DFT results

Q: What does ωB97X-D3(BJ) give for the gas-phase silylation MoH2Cp2 + SiHCl3 → MoH(SiCl3)Cp2 + H2?
A: The length of the newly formed Mo–Si bond in the first product is 2.45 Å, the Mayer bond order between the newly bonded Mo and Si atoms in the first product is 0.93, the charge on Mo in the first product from Hirshfeld population analysis is 0.32 e, the interatomic distance for the second product's new H-H bond is 0.76 Å and the Mayer bond order of the new H-H bond in the second product is 1.00.